Relaxed structures from a DFT study of S on P's site at the In core of the 90° Shockley partial in InP (F-43m)

They can include metastable forms and reference structures, such as a clean host or a free molecule. Learned potentials proposed many of the starting structures, and made any amorphous part.

The defect in the dipole's cell (In288P287S, charge +3), relaxed in r2SCAN:
576
Lattice="20.4103 -20.5032 0.021 22.9027 20.5032 -0.0398 0 0 16.707" pbc="T T T"
In 23.603 -16.654 0.018
P 23.506 -14.098 0.009
P 11.414 -10.677 0.024
P 28.301 -7.255 0
In 8.94 -6.396 0.015
In 30.702 -6.423 0.019
P 30.782 -3.86 0.005
P 37.696 -3.925 -0.002
P 8.842 -3.835 0.014
In 3.954 -2.986 0.009
In 1.107 0.427 0.006
P 36.88 2.933 -0.007
In 17.397 3.925 -0.014
P 24.597 6.421 -0.012
P 31.88 6.356 0.037
P 17.446 6.457 -0.001
In 34.305 7.239 -0.006
In 19.843 7.296 -0.01
In 27.02 7.263 -0.004
P 12.646 9.81 -0.017
P 19.842 9.84 -0.001
P 27.049 9.823 -0.008
In 15.043 10.643 0.028
In 22.239 10.699 -0.013
In 29.468 10.671 0.007
P 29.433 13.236 -0.014
P 22.182 13.253 -0.017
In 17.394 14.034 -0.007
In 24.585 14.102 -0.022
In 19.642 17.496 -0.032
P 3.539 -0.446 0.071
In 8.144 0.424 0.053
In 31.866 3.776 0.11
P 15.007 13.185 0.085
In 14.626 0.612 0.155
In 33.187 -3.083 0.286
P 33.936 -0.614 0.901
In 12.107 0.667 1.325
P 36.009 -0.628 1.742
P 12.748 -3.704 1.936
In 12.664 -6.314 2.039
In 15.286 -2.962 2.049
P 30.045 -0.496 2
P 22.96 -0.433 2.034
In 25.403 0.449 1.977
In 40.859 0.447 2.046
P 11.428 3.035 2.038
In 6.744 3.895 2.044
In 13.774 3.983 2.017
In 9.051 7.299 2.031
P 17.626 -17.509 2.093
In 20.034 -16.65 2.101
P 19.911 -14.096 2.096
P 27.081 -14.066 2.078
In 15.027 -13.277 2.1
In 22.313 -13.241 2.096
P 15.035 -10.693 2.097
P 22.284 -10.684 2.088
P 29.445 -10.67 2.078
In 31.853 -9.882 2.084
In 10.212 -9.781 2.116
In 17.464 -9.842 2.091
In 24.68 -9.819 2.089
P 31.843 -7.351 2.09
P 17.522 -7.271 2.088
P 24.718 -7.264 2.082
P 10.228 -7.186 2.101
In 19.949 -6.42 2.083
In 27.117 -6.415 2.082
P 20.104 -3.856 2.078
P 27.223 -3.858 2.069
P 5.213 -3.828 2.108
In 36.516 -3.139 2.101
In 22.532 -2.973 2.069
In 29.622 -3.036 2.089
In 7.627 -2.941 2.126
P 15.922 -0.466 2.073
In 4.757 0.434 2.144
In 18.304 0.438 2.078
P 4.388 2.977 2.08
P 18.516 2.987 2.07
P 25.708 2.995 2.057
In 35.544 3.713 2.079
In 28.166 3.825 2.068
In 20.917 3.865 2.072
P 35.506 6.312 2.07
P 21.007 6.416 2.079
P 28.241 6.392 2.079
P 13.841 6.5 2.074
In 30.676 7.232 2.131
In 16.251 7.286 2.082
In 23.411 7.285 2.079
P 16.247 9.822 2.111
P 23.435 9.842 2.079
P 30.703 9.816 2.096
In 18.64 10.674 2.088
In 25.846 10.695 2.079
P 18.587 13.222 2.091
P 25.807 13.256 2.071
In 20.974 14.091 2.075
In 28.219 14.113 2.075
P 20.841 16.645 2.058
In 23.226 17.512 2.052
P 22.861 20.059 2.06
In 34.225 -6.531 2.22
P 33.031 2.883 2.248
P 7.218 -0.403 2.257
P 34.166 -3.996 2.408
In 32.351 0.415 2.647
S 12.382 -0.432 3.842
In 28.828 0.43 4.035
In 37.088 0.426 3.992
In 11.6 -2.995 4.093
P 26.44 -0.436 4.125
P 39.571 -0.437 4.06
In 14.797 0.498 4.098
P 14.929 3.03 4.095
P 36.851 2.969 4.149
In 39.289 3.835 4.133
In 17.342 3.865 4.139
In 24.511 3.863 4.149
In 10.251 3.975 4.117
P 10.254 6.499 4.12
P 24.443 16.65 4.145
In 19.641 17.528 4.134
P 21.232 -17.522 4.188
In 23.624 -16.657 4.193
P 16.275 -14.108 4.182
P 23.505 -14.106 4.185
In 18.694 -13.253 4.182
In 25.893 -13.245 4.178
P 11.417 -10.686 4.196
P 18.676 -10.691 4.177
P 25.852 -10.697 4.175
In 28.245 -9.862 4.169
In 13.829 -9.784 4.174
In 21.089 -9.837 4.176
P 21.14 -7.276 4.17
P 28.246 -7.324 4.171
P 13.859 -7.188 4.154
In 30.659 -6.586 4.184
In 16.317 -6.402 4.17
In 23.545 -6.405 4.168
In 9.02 -6.273 4.191
P 30.639 -4.065 4.162
P 37.706 -3.9 4.203
P 16.445 -3.831 4.166
P 23.685 -3.848 4.159
P 9.043 -3.645 4.195
In 3.939 -2.994 4.189
In 18.919 -2.994 4.163
In 26.093 -2.983 4.156
P 19.407 -0.46 4.176
P 3.572 -0.447 4.213
In 1.152 0.433 4.17
In 21.836 0.443 4.152
P 29.354 2.948 4.18
P 22.086 2.993 4.159
P 7.889 3.086 4.154
P 31.876 6.349 4.243
P 17.413 6.409 4.169
P 24.614 6.423 4.161
In 34.307 7.225 4.164
In 12.647 7.318 4.156
In 19.815 7.267 4.163
In 27.036 7.28 4.164
P 12.64 9.846 4.17
P 19.83 9.816 4.172
P 27.077 9.849 4.164
In 15.052 10.63 4.205
In 22.228 10.684 4.167
In 29.499 10.721 4.175
P 22.177 13.239 4.162
P 29.502 13.308 4.159
In 17.396 14.05 4.186
In 24.578 14.094 4.158
In 31.85 3.769 4.332
P 15.027 13.163 4.262
In 8.313 0.569 4.361
In 32.925 -3.121 4.487
P 32.25 -0.633 5.125
In 10.82 0.633 5.629
P 30.171 -0.631 5.945
P 36.124 -0.502 6.136
P 20.107 -3.856 6.249
In 29.583 -3.125 6.236
P 15.74 -0.46 6.242
In 18.233 0.437 6.231
In 40.823 0.433 6.151
In 25.359 0.462 6.244
P 18.472 2.984 6.243
P 25.685 3.005 6.25
P 11.436 3.057 6.17
In 13.795 3.923 6.162
In 20.898 3.854 6.242
In 28.129 3.856 6.242
P 13.834 6.451 6.232
In 9.057 7.298 6.221
In 23.407 7.273 6.248
P 25.805 13.244 6.244
In 20.974 14.097 6.247
In 28.218 14.098 6.245
P 20.838 16.654 6.226
In 23.224 17.522 6.23
P 22.859 20.071 6.203
P 17.604 -17.519 6.265
In 20.02 -16.663 6.272
P 19.901 -14.106 6.273
P 27.086 -14.067 6.277
In 22.306 -13.251 6.272
In 15.069 -13.231 6.27
P 15.051 -10.66 6.258
P 22.276 -10.694 6.267
P 29.449 -10.669 6.26
In 31.852 -9.865 6.287
In 10.213 -9.785 6.283
In 17.478 -9.828 6.264
In 24.673 -9.83 6.26
P 17.529 -7.262 6.253
P 24.706 -7.277 6.259
P 31.844 -7.33 6.296
P 10.226 -7.187 6.279
In 19.956 -6.417 6.258
In 27.107 -6.447 6.262
In 12.66 -6.325 6.262
P 27.188 -3.895 6.256
P 5.209 -3.846 6.268
P 12.727 -3.708 6.281
In 15.249 -3.011 6.273
In 22.536 -2.979 6.251
In 36.507 -3.048 6.274
In 7.614 -2.947 6.278
P 22.943 -0.438 6.259
In 4.676 0.435 6.327
P 4.393 2.983 6.266
In 35.638 3.839 6.279
In 6.754 3.893 6.264
P 20.996 6.407 6.252
P 28.229 6.415 6.261
P 35.555 6.4 6.255
In 16.237 7.272 6.254
In 30.662 7.26 6.307
P 16.242 9.809 6.292
P 23.432 9.831 6.253
P 30.697 9.837 6.271
In 18.639 10.658 6.26
In 25.845 10.683 6.252
P 18.595 13.205 6.264
In 34.236 -6.522 6.365
P 7.082 -0.436 6.367
P 33.218 2.938 6.43
P 34.19 -3.982 6.483
In 33.845 0.463 6.82
P 10.863 -0.366 8.126
In 29.131 0.436 8.187
In 37.363 0.402 8.168
In 25.888 -13.199 8.349
P 25.873 -10.653 8.349
In 28.272 -9.81 8.346
P 13.886 -7.234 8.328
In 16.332 -6.423 8.346
In 23.548 -6.404 8.349
P 16.477 -3.853 8.34
P 23.694 -3.842 8.341
In 18.934 -3.002 8.339
In 26.103 -2.961 8.338
In 11.291 -2.918 8.312
P 19.332 -0.457 8.335
P 39.751 -0.454 8.282
P 26.639 -0.433 8.255
In 21.76 0.443 8.326
In 15.065 0.688 8.34
P 36.879 2.934 8.346
P 7.941 2.987 8.336
P 22.061 2.989 8.334
P 29.388 2.976 8.307
P 14.914 3.158 8.327
In 39.292 3.849 8.326
In 10.268 3.935 8.255
In 17.374 3.913 8.336
In 24.489 3.869 8.334
P 17.419 6.443 8.349
P 24.595 6.422 8.343
P 10.255 6.463 8.305
In 34.304 7.24 8.347
In 12.652 7.272 8.326
In 19.828 7.282 8.342
P 12.649 9.803 8.339
P 27.053 9.83 8.346
In 22.234 10.693 8.341
P 22.182 13.249 8.336
P 29.448 13.253 8.341
In 17.393 14.031 8.347
In 24.587 14.102 8.332
P 24.46 16.659 8.316
In 19.64 17.494 8.321
P 21.227 -17.522 8.361
In 23.617 -16.654 8.37
P 16.279 -14.094 8.363
P 23.511 -14.098 8.36
In 18.698 -13.244 8.363
P 11.413 -10.676 8.377
P 18.674 -10.681 8.358
In 13.838 -9.815 8.352
In 21.088 -9.83 8.355
P 21.138 -7.268 8.351
P 28.302 -7.26 8.351
In 8.957 -6.373 8.372
In 30.702 -6.425 8.373
P 30.782 -3.862 8.358
P 37.694 -3.927 8.351
P 8.875 -3.799 8.375
In 3.965 -2.983 8.366
P 3.563 -0.442 8.426
In 1.124 0.429 8.358
In 8.308 0.436 8.408
P 31.88 6.356 8.391
In 27.019 7.267 8.351
P 19.834 9.829 8.352
In 15.044 10.64 8.382
In 29.473 10.683 8.362
P 15.006 13.182 8.439
In 31.867 3.776 8.464
In 33.186 -3.084 8.64
P 33.935 -0.615 9.254
P 36.007 -0.628 10.095
P 12.727 -3.763 10.316
In 25.386 0.446 10.335
In 11.526 0.656 10.319
P 17.628 -17.507 10.443
In 20.036 -16.649 10.45
P 19.913 -14.096 10.448
P 27.081 -14.055 10.425
In 22.316 -13.242 10.447
P 15.033 -10.691 10.447
P 22.285 -10.686 10.441
P 29.448 -10.67 10.43
In 31.856 -9.886 10.44
In 17.461 -9.837 10.447
In 24.683 -9.822 10.44
P 31.844 -7.353 10.443
P 17.516 -7.264 10.448
P 24.72 -7.268 10.435
In 12.657 -6.355 10.397
In 19.946 -6.418 10.439
In 27.119 -6.42 10.435
P 20.096 -3.852 10.438
P 27.226 -3.864 10.423
In 15.231 -3.004 10.397
In 22.527 -2.976 10.424
In 29.623 -3.038 10.442
P 15.751 -0.456 10.442
P 30.049 -0.498 10.355
P 22.937 -0.434 10.399
In 18.223 0.437 10.433
In 40.855 0.448 10.392
P 4.402 2.978 10.43
P 18.475 2.984 10.424
P 25.701 2.992 10.408
P 11.371 3.145 10.418
In 35.544 3.714 10.432
In 28.161 3.822 10.421
In 6.752 3.911 10.403
In 20.894 3.859 10.422
P 35.506 6.312 10.422
P 20.994 6.41 10.432
P 28.237 6.389 10.432
P 13.828 6.468 10.433
In 9.052 7.3 10.389
In 16.239 7.271 10.448
In 23.402 7.282 10.432
P 23.433 9.839 10.432
P 30.698 9.812 10.449
In 18.635 10.666 10.443
In 25.845 10.696 10.433
P 18.585 13.214 10.444
P 25.813 13.259 10.424
In 20.971 14.086 10.427
In 28.227 14.122 10.432
P 20.84 16.641 10.41
In 23.226 17.51 10.403
P 22.855 20.057 10.398
In 15.027 -13.275 10.452
In 10.206 -9.788 10.47
P 10.218 -7.196 10.46
P 5.23 -3.816 10.463
In 36.515 -3.14 10.454
In 7.645 -2.923 10.497
In 4.815 0.438 10.483
In 13.778 3.947 10.476
In 30.672 7.229 10.484
P 16.24 9.809 10.465
In 34.225 -6.532 10.573
P 7.301 -0.37 10.597
P 33.033 2.882 10.602
P 34.166 -3.998 10.761
In 32.352 0.415 11.002
In 37.089 0.426 12.344
P 12.342 -0.497 12.39
P 39.572 -0.437 12.409
In 28.827 0.427 12.385
P 21.232 -17.521 12.536
In 23.624 -16.658 12.541
P 16.275 -14.106 12.535
P 23.506 -14.107 12.535
In 18.695 -13.252 12.534
In 25.894 -13.244 12.533
P 11.417 -10.691 12.549
P 18.675 -10.69 12.53
P 25.853 -10.696 12.528
In 28.246 -9.864 12.523
In 13.831 -9.792 12.53
In 21.089 -9.837 12.529
P 21.139 -7.276 12.522
P 28.248 -7.327 12.524
P 13.858 -7.201 12.515
In 30.659 -6.586 12.537
In 16.306 -6.383 12.527
In 23.546 -6.409 12.521
P 30.64 -4.066 12.515
P 23.685 -3.852 12.511
P 16.419 -3.803 12.525
In 3.937 -2.991 12.539
In 11.591 -2.988 12.479
In 18.897 -2.986 12.517
In 26.092 -2.987 12.508
P 3.563 -0.445 12.521
P 19.311 -0.442 12.543
P 26.439 -0.441 12.473
In 1.146 0.434 12.501
In 21.768 0.439 12.499
P 29.353 2.945 12.531
P 14.935 3.003 12.511
P 22.07 2.986 12.503
P 36.851 2.969 12.502
P 7.862 3.111 12.521
In 39.29 3.836 12.484
In 17.339 3.863 12.524
In 24.499 3.857 12.497
P 17.407 6.407 12.532
P 24.607 6.417 12.511
P 10.247 6.528 12.493
In 34.307 7.222 12.517
In 12.651 7.311 12.527
In 19.81 7.264 12.523
In 27.03 7.275 12.516
P 12.643 9.84 12.524
P 19.827 9.813 12.527
P 27.072 9.844 12.516
In 22.225 10.683 12.521
In 29.493 10.716 12.529
P 22.175 13.238 12.515
P 29.496 13.3 12.515
In 17.396 14.049 12.538
In 24.576 14.093 12.51
P 24.441 16.649 12.495
In 19.641 17.527 12.485
In 9.013 -6.277 12.554
P 37.706 -3.901 12.555
P 9.038 -3.661 12.562
In 14.704 0.471 12.582
In 10.215 4.012 12.562
P 31.875 6.346 12.595
In 15.052 10.628 12.562
P 15.028 13.161 12.615
In 31.849 3.766 12.685
In 32.926 -3.121 12.84
In 8.345 0.602 12.763
P 32.252 -0.633 13.479
In 10.806 0.602 14.101
P 30.171 -0.631 14.296
P 36.128 -0.501 14.49
In 40.826 0.433 14.5
P 22.863 20.073 14.545
P 17.603 -17.519 14.616
In 20.018 -16.664 14.622
P 19.902 -14.107 14.624
P 27.076 -14.058 14.638
In 22.307 -13.253 14.624
In 15.07 -13.231 14.626
P 15.05 -10.66 14.617
P 22.277 -10.695 14.619
P 29.446 -10.661 14.621
In 31.851 -9.863 14.638
In 10.211 -9.792 14.636
In 17.476 -9.823 14.615
In 24.674 -9.832 14.615
P 17.526 -7.256 14.602
P 24.707 -7.279 14.612
P 31.845 -7.328 14.648
P 10.225 -7.2 14.635
In 19.953 -6.413 14.607
In 27.108 -6.447 14.614
In 12.662 -6.339 14.627
P 5.193 -3.854 14.62
P 20.1 -3.852 14.594
P 27.189 -3.896 14.608
P 12.737 -3.745 14.646
In 29.583 -3.124 14.588
In 22.529 -2.98 14.598
In 36.509 -3.047 14.627
In 7.593 -2.94 14.629
In 15.239 -2.943 14.644
P 22.928 -0.437 14.586
In 18.139 0.44 14.645
In 25.347 0.46 14.583
P 4.372 2.982 14.622
P 11.431 3.046 14.563
P 18.492 2.98 14.605
P 25.68 3.002 14.596
In 35.639 3.838 14.632
In 6.729 3.902 14.632
In 13.809 3.899 14.605
In 20.904 3.851 14.596
In 28.125 3.852 14.591
P 13.834 6.438 14.596
P 20.999 6.406 14.606
P 28.226 6.411 14.612
P 35.555 6.399 14.608
In 9.049 7.306 14.599
In 16.234 7.267 14.625
In 23.407 7.271 14.6
P 16.242 9.807 14.648
P 23.431 9.828 14.606
P 30.695 9.829 14.624
In 18.638 10.659 14.616
In 25.842 10.679 14.604
P 18.594 13.206 14.617
P 25.798 13.239 14.597
In 20.974 14.098 14.6
In 28.209 14.093 14.597
P 20.836 16.655 14.578
In 23.223 17.523 14.58
In 34.237 -6.521 14.718
P 6.992 -0.442 14.677
P 15.679 -0.401 14.74
In 4.617 0.428 14.655
In 30.659 7.255 14.659
P 34.191 -3.981 14.836
P 33.218 2.938 14.783
In 33.847 0.463 15.174
P 10.524 -0.468 16.435
In 29.129 0.437 16.536
In 37.368 0.402 16.523
In 11.249 -2.937 16.617
P 39.758 -0.451 16.637
P 26.636 -0.431 16.596
P 21.215 -17.524 16.716
P 16.28 -14.095 16.718
In 18.699 -13.245 16.715
In 25.884 -13.199 16.712
P 18.675 -10.682 16.707
P 25.871 -10.653 16.707
In 13.838 -9.815 16.713
In 21.089 -9.83 16.707
In 28.269 -9.804 16.704
P 21.138 -7.267 16.699
P 13.891 -7.234 16.694
In 16.334 -6.414 16.699
In 23.547 -6.402 16.7
P 16.483 -3.852 16.686
P 23.693 -3.839 16.689
In 18.934 -2.997 16.692
In 26.102 -2.959 16.688
P 19.367 -0.46 16.675
In 21.777 0.445 16.668
P 7.927 2.989 16.689
P 22.075 2.99 16.687
P 29.387 2.977 16.659
P 15.017 3.124 16.688
In 39.293 3.848 16.68
In 10.276 3.912 16.658
In 24.496 3.869 16.687
P 10.253 6.45 16.666
In 12.646 7.28 16.678
P 24.451 16.658 16.67
